{"compound": "an O vacancy holding one H in amorphous Ga-Zn oxide (Ga:Zn = 2:1)", "system": "Fermi level at the conduction band minimum, against ½O2 and ½H2", "method": "HSE", "remark": "a learned potential made the glass; not checked against measurements", "standard deviation over sites of the formation energy (charge +1) [eV]": 0.46}
{"compound": "bare W(110)", "system": "inhibitor layer of methanesulfonic acid (bound by MeSO3H → CH3SO3* + ½ H2), 1.48 nm² cell", "method": "RPBE//r²SCAN+rVV10", "remark": "r2SCAN+rVV10 missed its lab check on layers' densities and losses", "saturation coverage (until sites run out or further molecules gain over 2.0 eV less than the first) [molecules per nm²]": 5.4}
{"compound": "cubic GaP", "system": "substitutional chlorine impurity at the phosphorus site, in the q = +2 charge state", "method": "GGA-PBEsol", "distance from Cl to Ga (the 4 nearest Ga) [Å]": 2.65, "stretching force constant between Cl and Ga (the 4 nearest Ga) [eV/Å²]": -0.1}
{"compound": "α-GeTe", "space_group": "#160", "system": "substitutional tantalum impurity at the germanium site", "method": "HSE", "distance from the Ta atom to its nearest neighbour, Te (charge +3) [Å]": 2.60, "displacement of the Ta atom from the lattice site (charge +3) [Å]": 2.74, "distance from the Ta atom to its nearest neighbour, Te (charge +1) [Å]": 2.64, "displacement of the Ta atom from the lattice site (charge +1) [Å]": 2.84, "distance from the Ta atom to its nearest neighbour, Ge (charge 0) [Å]": 2.65, "displacement of the Ta atom from the lattice site (charge 0) [Å]": 2.81}